Simulation summary

[rev-vdW-DF2] SrGe2I5Br [Cm]: energy of mixing from SrGe2Br6 and SrGe2I6 in the C2/m structure = 15.76 meV/atom